With HSE, we obtain for a Lu–Nb defect pair (Lu_{Hf}–Nb_{Hf}) in monoclinic HfO2 (space group P2_1/c) (charge +1, spin 1/2, about C1 symmetry, nucleus: Lu with 7 O at 2.15 to 2.33 Å, part of the defect, 2.33 Å from the atom with the most spin) (remark: the isotropic part lacks core polarization) a ¹⁷⁵Lu isotropic hyperfine parameter a of -22.7 MHz and an anisotropic ¹⁷⁵Lu hyperfine constant b (A∥ = a + 2b) of -0.86 MHz.